When TaSiC2 (P6_3mc) (under 12 GPa) is calculated with r²SCAN, the density of states at the Fermi level is 0.325 states/eV per atom.